Q: What does r2SCAN+rVV10 give for polar orthorhombic (Pca21) HfO2 with Ti on 6.25% of the cation sites ((001) film at -1% biaxial strain, one quasi-random Hf30Ti2O64 cell, uniform polarization reversal through the tetragonal structure) (remark: this method missed its lab check; real films switch at far lower fields)?
A: The intrinsic switching field from the maximum slope of the energy path, forward is 19.2 MV/cm and the intrinsic switching field from the maximum slope of the energy path, backward is 19.9 MV/cm.

Q: What does transition-state theory on rev-vdW-DF2 on r2SCAN+rVV10 geometries give for one CO molecule in SiO₂ glass (remark: not checked against measurements; a learned potential made the glass; uncertain by an order of magnitude or more; a real film may be far more permeable)?
A: The log10 permeability in mol/(m s Pa) at 25 °C (dilute-gas limit, median of 5 cells) is -30.5, the log10 permeability in mol/(m s Pa) at 200 °C (dilute-gas limit, median of 5 cells) is -25.0, the log10 permeability in mol/(m s Pa) at 400 °C (dilute-gas limit, median of 5 cells) is -22.1 and the log10 permeability in mol/(m s Pa) at 900 °C (dilute-gas limit, median of 5 cells) is -19.1.